Computed values

amorphous In-Ga-Zn-O (In:Ga:Zn = 2:1:2), Ga atom (bonded to 4 O; 3.60 Å from the defect) at interstitial H (charge +1; as a hydroxyl; nearest metals In at 2.6 Å, Zn at 2.7 Å, In at 2.7 Å, Ga at 2.7 Å and In at 3.0 Å); r²SCAN (remark: not checked against measurements; a learned potential made the glass; without the cell's charged background, about 0.2 eV higher per unit of positive charge; with the core hole its sign may differ); Ga 1s binding energy shift in the initial-state approximation, relative to the Ga mean in the pristine film -0.05 eV; change in the atom's initial-state Ga 1s binding energy on introducing the defect 0.01 eV
amorphous oxide of Ga and Zn in the atomic ratio 2:1, Ga atom (bonded to 4 O; 3.70 Å from the defect) at an O vacancy holding one H (charge -1; as H on metal; the missing O was bonded to 3 Ga; nearest metals Ga at 1.6 Å, Ga at 1.7 Å, Ga at 2.2 Å, Zn at 3.3 Å and Ga at 3.5 Å); r²SCAN (remark: not checked against measurements; a learned potential made the glass; metals trap two of the electrons; without the cell's charged background, about 0.2 eV higher per unit of positive charge; with the core hole its sign may differ); Ga 1s binding energy shift in the initial-state approximation, relative to the Ga mean in the pristine film 0.13 eV; change in the atom's initial-state Ga 1s binding energy on introducing the defect -0.02 eV
amorphous oxide of In and Ga in the atomic ratio 1:2, Ga atom (bonded to 5 O; 3.92 Å from the defect) at an O vacancy holding two H (charge 0; as two H on metals; the missing O was bonded to 2 In and 1 Ga; nearest metals Ga at 1.9 Å, Ga at 2.7 Å, In at 2.9 Å, Ga at 3.2 Å and In at 3.3 Å); r²SCAN (remark: not checked against measurements; a learned potential made the glass; with the core hole its sign may differ); Ga 1s binding energy shift in the initial-state approximation, relative to the Ga mean in the pristine film 0.05 eV; change in the atom's initial-state Ga 1s binding energy on introducing the defect -0.08 eV
amorphous In-Ga-Zn-O (In:Ga:Zn = 1:4:1), Ga atom (bonded to 4 O; 3.22 Å from the defect) at an O vacancy (charge +2; the missing O was bonded to 2 Ga and 1 Zn; nearest metals Ga at 2.2 Å, Zn at 2.5 Å, Ga at 2.9 Å, Ga at 3.0 Å and Ga at 3.2 Å); r²SCAN (remark: not checked against measurements; a learned potential made the glass; includes a lasting rearrangement of the glass; without the cell's charged background, about 0.2 eV higher per unit of positive charge; with the core hole its sign may differ); Ga 1s binding energy shift in the initial-state approximation, relative to the Ga mean in the pristine film 0.01 eV; change in the atom's initial-state Ga 1s binding energy on introducing the defect 0.21 eV
amorphous oxide of Ga and Zn in the atomic ratio 5:1, Ga atom (bonded to 4 O; 1.96 Å from the defect) at an O vacancy (charge +2; the missing O was bonded to 2 Ga and 1 Zn; nearest metals Ga at 2.0 Å, Ga at 2.1 Å, Zn at 2.5 Å, Ga at 3.6 Å and Zn at 3.7 Å); r²SCAN (remark: not checked against measurements; a learned potential made the glass; without the cell's charged background, about 0.2 eV higher per unit of positive charge; with the core hole its sign may differ); Ga 1s binding energy shift in the initial-state approximation, relative to the Ga mean in the pristine film 0.84 eV; change in the atom's initial-state Ga 1s binding energy on introducing the defect 0.58 eV
amorphous In-Ga-Zn-O (In:Ga:Zn = 1:3:6), Ga atom (neighbours O at 1.82, 1.83 and 1.90 Å; H at 1.70 Å; nearest metal Zn at 3.08 Å; 1.7 Å from the defect) at an O vacancy holding one H (charge +1; as H on metal; the missing O was bonded to 1 Ga and 2 Zn; nearest metals Zn at 1.8 Å, Ga at 1.8 Å, Ga at 2.8 Å, Zn at 2.9 Å and Zn at 3.4 Å); r²SCAN (remark: not checked against measurements; a learned potential made the glass; without the cell's charged background, about 0.2 eV higher per unit of positive charge; with the core hole its sign may differ); Ga 1s binding energy shift in the initial-state approximation, relative to the Ga mean in the pristine film 0.05 eV; change in the atom's initial-state Ga 1s binding energy on introducing the defect 0.65 eV
amorphous oxide of In and Ga in the atomic ratio 1:1, Ga atom (with a share of the trapped electrons; neighbours O at 1.86, 1.88 and 2.13 Å; nearest metal Ga at 2.58 Å; 1.56 Å from the defect) at an O vacancy holding one H (charge -1; as H on metal; the missing O was bonded to 1 In and 2 Ga; nearest metals Ga at 1.6 Å, Ga at 1.6 Å, In at 2.3 Å, In at 3.4 Å and Ga at 3.6 Å); r²SCAN (remark: not checked against measurements; a learned potential made the glass; metals trap two of the electrons, and in HSE06 such forms are almost never as stable as charge +1; without the cell's charged background, about 0.2 eV higher per unit of positive charge; with the core hole its sign may differ); Ga 1s binding energy shift in the initial-state approximation, relative to the Ga mean in the pristine film 0.18 eV; change in the atom's initial-state Ga 1s binding energy on introducing the defect -0.05 eV
amorphous Ga2O3, Ga atom (neighbours O at 1.90, 1.90, 1.93, 2.01 and 2.03 Å; nearest metal Ga at 2.86 Å; 3.57 Å from the defect) at an O vacancy (charge +2; the missing O was bonded to 3 Ga; nearest metals Ga at 1.4 Å, Ga at 2.0 Å, Ga at 2.3 Å, Ga at 2.7 Å and Ga at 3.3 Å); r²SCAN (remark: not checked against measurements; a learned potential made the glass; without the cell's charged background, about 0.2 eV higher per unit of positive charge; with the core hole its sign may differ); Ga 1s binding energy shift in the initial-state approximation, relative to the Ga mean in the pristine film 0.00 eV; change in the atom's initial-state Ga 1s binding energy on introducing the defect 0.34 eV
amorphous In-Ga-Zn-O (In:Ga:Zn = 2:3:1), Ga atom (bonded to 4 O; 2.70 Å from the defect) at an O vacancy (charge 0; the missing O was bonded to 2 In, 1 Ga and 1 Zn; nearest metals Zn at 1.4 Å, In at 1.8 Å, In at 2.3 Å, Ga at 2.7 Å and Ga at 3.8 Å); r²SCAN (remark: not checked against measurements; a learned potential made the glass; with the core hole its sign may differ); Ga 1s binding energy shift in the initial-state approximation, relative to the Ga mean in the pristine film 0.54 eV; change in the atom's initial-state Ga 1s binding energy on introducing the defect 0.30 eV
amorphous oxide of Ga and Zn in the atomic ratio 1:2, Ga atom (neighbours O at 1.85, 1.86 and 1.93 Å; H at 1.54 Å; nearest metal Ga at 3.03 Å; 1.54 Å from the defect) at an O vacancy holding one H (charge -1; as H on metal; the missing O was bonded to 1 Ga and 3 Zn; nearest metals Zn at 1.8 Å, Zn at 1.9 Å, Zn at 1.9 Å, Ga at 2.3 Å and Zn at 3.2 Å); r²SCAN (remark: not checked against measurements; a learned potential made the glass; metals trap two of the electrons, and in HSE06 such forms are almost never as stable as charge +1; without the cell's charged background, about 0.2 eV higher per unit of positive charge; with the core hole its sign may differ); Ga 1s binding energy shift in the initial-state approximation, relative to the Ga mean in the pristine film -0.07 eV; change in the atom's initial-state Ga 1s binding energy on introducing the defect -0.52 eV
amorphous oxide of In and Ga in the atomic ratio 1:5, Ga atom (bonded to 5 O; to 4 O without the defect; 2.46 Å from the defect) at interstitial H (charge -1; as H on metal; nearest metals In at 1.8 Å, Ga at 2.5 Å, Ga at 2.7 Å, Ga at 2.9 Å and Ga at 3.0 Å); r²SCAN (remark: not checked against measurements; a learned potential made the glass; usually not the lowest form at this charge; without the cell's charged background, about 0.2 eV higher per unit of positive charge; with the core hole its sign may differ); Ga 1s binding energy shift in the initial-state approximation, relative to the Ga mean in the pristine film -0.36 eV; change in the atom's initial-state Ga 1s binding energy on introducing the defect -0.03 eV
InGaZnO₄ in the amorphous state, Ga atom (neighbours O at 1.86, 1.87, 1.91 and 2.19 Å; H at 1.66 Å; nearest metal Zn at 3.03 Å; 1.66 Å from the defect) at an O vacancy holding one H (charge -1; as H on metal; the missing O was bonded to 2 In and 1 Zn; nearest metals In at 1.8 Å, In at 1.9 Å, Zn at 2.2 Å, Ga at 2.8 Å and Ga at 3.0 Å); r²SCAN (remark: not checked against measurements; a learned potential made the glass; the structure isn't a minimum in HSE06; it may ionize in a larger cell; metals trap two of the electrons, and in HSE06 such forms are almost never as stable as charge +1; without the cell's charged background, about 0.2 eV higher per unit of positive charge; with the core hole its sign may differ); Ga 1s binding energy shift in the initial-state approximation, relative to the Ga mean in the pristine film 0.14 eV; change in the atom's initial-state Ga 1s binding energy on introducing the defect -0.42 eV
amorphous In-Ga-Zn-O (In:Ga:Zn = 1:2:1), Ga atom (bonded to 4 O; 2.60 Å from the defect) at an O vacancy holding two H (charge 0; as two H on metals; the missing O was bonded to 2 Ga and 1 Zn; nearest metals Zn at 1.7 Å, Ga at 1.9 Å, Ga at 2.1 Å, Ga at 3.1 Å and Zn at 3.3 Å); r²SCAN (remark: not checked against measurements; a learned potential made the glass; with the core hole its sign may differ); Ga 1s binding energy shift in the initial-state approximation, relative to the Ga mean in the pristine film -0.24 eV; change in the atom's initial-state Ga 1s binding energy on introducing the defect -0.07 eV
amorphous Ga-Zn oxide (Ga:Zn = 1:1), Ga atom (bonded to 4 O; 3.63 Å from the defect) at an O vacancy holding one H (charge +1; as H on metal; the missing O was bonded to 1 Ga and 2 Zn; nearest metals Zn at 2.0 Å, Ga at 2.1 Å, Zn at 2.3 Å, Ga at 2.9 Å and Ga at 3.2 Å); r²SCAN (remark: not checked against measurements; a learned potential made the glass; without the cell's charged background, about 0.2 eV higher per unit of positive charge; with the core hole its sign may differ); Ga 1s binding energy shift in the initial-state approximation, relative to the Ga mean in the pristine film 0.41 eV; change in the atom's initial-state Ga 1s binding energy on introducing the defect 0.36 eV
amorphous In-Ga-Zn-O (In:Ga:Zn = 1:3:2), Ga atom (bonded to 4 O; 3.66 Å from the defect) at an O vacancy with one H 2.2 Å away (charge -1; as H on metal; the missing O was bonded to 3 Ga; the metals nearest to the vacant site are Ga at 1.6 Å, Ga at 1.6 Å, Ga at 2.5 Å, Ga at 3.2 Å and Ga at 3.3 Å); r²SCAN (remark: not checked against measurements; a learned potential made the glass; metals trap two of the electrons, and in HSE06 such forms are almost never as stable as charge +1; without the cell's charged background, about 0.2 eV higher per unit of positive charge; with the core hole its sign may differ); Ga 1s binding energy shift in the initial-state approximation, relative to the Ga mean in the pristine film -0.32 eV; change in the atom's initial-state Ga 1s binding energy on introducing the defect -0.22 eV
amorphous oxide of In and Ga in the atomic ratio 2:1, Ga atom (bonded to 5 O; 3.71 Å from the defect) at an O vacancy holding one H (charge +1; as H on metal; the missing O was bonded to 2 In and 2 Ga; nearest metals Ga at 2.0 Å, In at 2.0 Å, In at 2.2 Å, Ga at 2.5 Å and Ga at 3.7 Å); r²SCAN (remark: not checked against measurements; a learned potential made the glass; without the cell's charged background, about 0.2 eV higher per unit of positive charge; with the core hole its sign may differ); Ga 1s binding energy shift in the initial-state approximation, relative to the Ga mean in the pristine film 0.57 eV; change in the atom's initial-state Ga 1s binding energy on introducing the defect 0.09 eV
amorphous In-Ga-Zn-O (In:Ga:Zn = 3:2:1), Ga atom (bonded to 4 O; to 5 O without the defect; 2.97 Å from the defect) at interstitial H (charge -1; as a hydroxyl; nearest metals Ga at 2.3 Å, Zn at 2.6 Å, In at 2.7 Å, Ga at 2.7 Å and Ga at 3.0 Å); r²SCAN (remark: not checked against measurements; a learned potential made the glass; it may ionize in a larger cell; metals trap two of the electrons, and in HSE06 such forms are almost never as stable as charge +1; without the cell's charged background, about 0.2 eV higher per unit of positive charge; with the core hole its sign may differ); Ga 1s binding energy shift in the initial-state approximation, relative to the Ga mean in the pristine film 0.23 eV; change in the atom's initial-state Ga 1s binding energy on introducing the defect 0.17 eV
amorphous oxide of Ga and Zn in the atomic ratio 1:5, Ga atom (bonded to 5 O; 3.85 Å from the defect) at interstitial H (charge -1; as H on metal; nearest metals Zn at 1.6 Å, Zn at 1.7 Å, Zn at 2.5 Å, Zn at 3.0 Å and Ga at 3.0 Å); r²SCAN (remark: not checked against measurements; a learned potential made the glass; usually not the lowest form at this charge; includes a lasting rearrangement of the glass; without the cell's charged background, about 0.2 eV higher per unit of positive charge; with the core hole its sign may differ); Ga 1s binding energy shift in the initial-state approximation, relative to the Ga mean in the pristine film 0.12 eV; change in the atom's initial-state Ga 1s binding energy on introducing the defect -0.10 eV
amorphous In-Ga-Zn oxide (In:Ga:Zn = 2:1:3), Ga atom (bonded to 4 O; 3.76 Å from the defect) at an O vacancy holding one H (charge -1; as H on metal; the missing O was bonded to 2 In and 1 Ga; nearest metals In at 1.9 Å, Ga at 1.9 Å, In at 2.4 Å, Zn at 2.6 Å and Zn at 3.3 Å); r²SCAN (remark: not checked against measurements; a learned potential made the glass; it may ionize in a larger cell; metals trap two of the electrons, and in HSE06 such forms are almost never as stable as charge +1; without the cell's charged background, about 0.2 eV higher per unit of positive charge; with the core hole its sign may differ); Ga 1s binding energy shift in the initial-state approximation, relative to the Ga mean in the pristine film -0.20 eV; change in the atom's initial-state Ga 1s binding energy on introducing the defect -0.06 eV